Computed values

formula, symmetry, case, theory, result
Ti₂PtPdSi₂, Pmn2₁, (100) plane strained biaxially by +3%, DFT (r2SCAN), cell parameter a 3.676 Å; b-axis length 6.534 Å; unit-cell parameter c 7.587 Å; D_calc 8.263 g/cc; average nearest-neighbor distance 2.506 Å; shortest Si–X distance (X in the first shell) 2.430 Å
CsSnClI₂, Pmmm, (001) plane strained biaxially by +1%, DFT-PBEsol, cell parameter a 4.560 Å; b-axis length 5.488 Å; unit-cell parameter c 8.222 Å; D_calc 4.365 g/cc; average nearest-neighbor distance 3.177 Å; shortest Sn–X distance (X in the first shell) 2.744 Å